Computed values

Within LAK on r²SCAN geometries, a Zn atom (bonded to 4 O; to 5 O without the defect; 2.41 Å from the defect) at interstitial H (charge -1; as a hydroxyl; nearest metals Zn at 2.4 Å, Zn at 2.4 Å, Zn at 2.4 Å, Zn at 2.9 Å and Zn at 3.0 Å) in glassy InGaZnO4 (remark: such values missed their lab check; a learned potential made the glass; metals trap two of the electrons, and in HSE06 such forms are almost never as stable as charge +1; includes a lasting rearrangement of the glass; the sign means little, as η is near 1) is found to have an electric quadrupole interaction constant C_Q(⁶⁷Zn) of -16.4 MHz.